Calculated properties

At the r2SCAN+rVV10 level, monoclinic ordered WTe0.5Se1.5 [Pm, no. 6] shows an E_exfol of 19.6 meV/Å², an energy per atom required to isolate a layer from the bulk of 66 meV per atom and an exfoliation energy for a more favorable stacking order of 20.1 meV/Å². According to r2SCAN+rVV10, monoclinic CrNiTe4 [P2/m, no. 10] has an E_exfol of 29.3 meV/Å², an energy per atom required to isolate a layer from the bulk of 127 meV per atom, an exfoliation energy of the unrelaxed monolayer of 38.0 meV/Å², a monolayer DOS at EF of 0.21 per eV per atom and a work function of the layer of 5.15 eV. According to r2SCAN+U+rVV10, MnGeO2 [P21] has an E_exfol of 37.8 meV/Å², an energy per atom required to isolate a layer from the bulk of 66 meV per atom, a monolayer IP of 5.95 eV and a monolayer electron affinity χ of 3.65 eV. According to r2SCAN+rVV10, rhombohedral InSnTe [R-3m, no. 166] has an E_exfol of 14.9 meV/Å², an energy per atom required to isolate a layer from the bulk of 43 meV per atom, an exfoliation energy for a more favorable stacking order of 15.4 meV/Å² and a monolayer IP of 4.88 eV. At the r2SCAN+rVV10 level, orthorhombic SSi [Cmc21, no. 36] shows an E_exfol of 15.0 meV/Å², an energy per atom required to isolate a layer from the bulk of 49 meV per atom, a monolayer IP of 5.23 eV, a monolayer electron affinity χ of 4.64 eV and a layer thickness d (between outermost atomic centres) of 4.06 Å. At the r2SCAN+rVV10 level, trigonal Br6Ga2Hf [P-31m, no. 162] shows an E_exfol of 9.6 meV/Å², an energy per atom required to isolate a layer from the bulk of 50 meV per atom and an exfoliation energy for a more favorable stacking order of 10.8 meV/Å². According to r2SCAN+rVV10, NiCr2Te6 [P-31m] has an E_exfol of 22.9 meV/Å², an energy per atom required to isolate a layer from the bulk of 100 meV per atom, an exfoliation energy of the unrelaxed monolayer of 33.3 meV/Å², an exfoliation energy for a more favorable stacking order of 24.6 meV/Å² and a monolayer DOS at EF of 0.25 per eV per atom. At the r2SCAN+rVV10 level, SbBO3 [Cc] shows an E_exfol of 28.5 meV/Å², an energy per atom required to isolate a layer from the bulk of 123 meV per atom, an exfoliation energy of the unrelaxed monolayer of 45.1 meV/Å² and a vacuum level shift ΔE_vac across the layer of 2.18 eV. At the r2SCAN+rVV10 level, rhombohedral Ni2Sr2Zn [R-3m, no. 166] shows an E_exfol of 41.5 meV/Å², an energy per atom required to isolate a layer from the bulk of 124 meV per atom, an exfoliation energy for a more favorable stacking order of 49.0 meV/Å², a monolayer DOS at EF of 0.66 per eV per atom and a work function of the layer of 2.83 eV. At the r2SCAN+rVV10 level, C12H16Br2N2Na2O7S2 [C2] shows an E_exfol of 11.5 meV/Å², an energy per atom required to isolate a layer from the bulk of 9 meV per atom, a monolayer IP of 5.17 eV and a monolayer electron affinity χ of 1.60 eV. At the r2SCAN+rVV10 level, rhombohedral DyGeI2Tm [R3m, no. 160] (remark: 4f levels left out) shows an E_exfol of 14.4 meV/Å², an energy per atom required to isolate a layer from the bulk of 43 meV per atom, a vacuum level shift ΔE_vac across the layer of 0.07 eV and a layer thickness d (between outermost atomic centres) of 7.03 Å. At the r2SCAN+rVV10 level, GdPSe3S [P-1] shows an E_exfol of 15.4 meV/Å², an energy per atom required to isolate a layer from the bulk of 57 meV per atom, a monolayer IP of 6.40 eV and a monolayer electron affinity χ of 4.34 eV. At the r2SCAN+rVV10 level, monoclinic F3GeK [P21/m, no. 11] shows an E_exfol of 18.1 meV/Å², an energy per atom required to isolate a layer from the bulk of 46 meV per atom, a monolayer IP of 6.55 eV and a monolayer electron affinity χ of 1.41 eV. According to r2SCAN+rVV10, orthorhombic BrClOOs [Imm2, no. 44] has an E_exfol of 19.3 meV/Å², an energy per atom required to isolate a layer from the bulk of 66 meV per atom, a vacuum level shift ΔE_vac across the layer of 0.57 eV and a layer thickness d (between outermost atomic centres) of 3.31 Å. At the r2SCAN+rVV10 level, Sr6PtN [C2/m] shows an E_exfol of 50.0 meV/Å², an energy per atom required to isolate a layer from the bulk of 300 meV per atom, a monolayer DOS at EF of 0.62 per eV per atom, a work function of the layer of 2.68 eV and a net magnetic moment of the monolayer of 0.96 μB per formula unit. According to r2SCAN+rVV10, rhombohedral In2Nb3S6 [R32, no. 155] has an E_exfol of 26.7 meV/Å², an energy per atom required to isolate a layer from the bulk of 71 meV per atom, a monolayer DOS at EF of 0.25 per eV per atom, a work function of the layer of 4.31 eV and a layer thickness d (between outermost atomic centres) of 7.08 Å. According to r2SCAN+rVV10, triclinic BaFS2Sb [P-1, no. 2] has an E_exfol of 20.7 meV/Å², an energy per atom required to isolate a layer from the bulk of 39 meV per atom and a monolayer IP of 5.94 eV. According to r2SCAN+rVV10, monoclinic ScSe4Te [C2/m, no. 12] has an E_exfol of 20.1 meV/Å², an energy per atom required to isolate a layer from the bulk of 86 meV per atom, a monolayer DOS at EF of 0.60 per eV per atom, a work function of the layer of 6.15 eV and a layer thickness d (between outermost atomic centres) of 3.23 Å. At the r2SCAN+rVV10 level, monoclinic MnPSe3 [C2/m, no. 12] shows an E_exfol of 16.4 meV/Å², an energy per atom required to isolate a layer from the bulk of 57 meV per atom, an exfoliation energy for a more favorable stacking order of 16.7 meV/Å² and a monolayer IP of 5.78 eV. At the r2SCAN+rVV10 level, NiAl2Se4 [R-3m] shows an E_exfol of 15.4 meV/Å², an energy per atom required to isolate a layer from the bulk of 27 meV per atom, a monolayer IP of 4.79 eV and a monolayer electron affinity χ of 3.54 eV. At the r2SCAN+rVV10 level, monoclinic Se3SiSn [P21/c, no. 14] shows an E_exfol of 19.2 meV/Å², an energy per atom required to isolate a layer from the bulk of 73 meV per atom, a monolayer IP of 5.59 eV and a monolayer electron affinity χ of 3.45 eV. According to r2SCAN+rVV10, SnS2 [R-3m] has an E_exfol of 15.8 meV/Å², an energy per atom required to isolate a layer from the bulk of 61 meV per atom and an exfoliation energy for a more favorable stacking order of 16.0 meV/Å². At the r2SCAN+rVV10 level, OsHBrCl6 [P1] shows an E_exfol of 12.4 meV/Å², an energy per atom required to isolate a layer from the bulk of 61 meV per atom, a vacuum level shift ΔE_vac across the layer of 0.53 eV and a layer thickness d (between outermost atomic centres) of 3.46 Å. According to r2SCAN+rVV10, orthorhombic NiS5V2 [Cmcm, no. 63] has an E_exfol of 21.2 meV/Å², an energy per atom required to isolate a layer from the bulk of 62 meV per atom, a monolayer DOS at EF of 0.16 per eV per atom, a valence–conduction band overlap in the monolayer of 0.05 eV and a work function of the layer of 5.82 eV.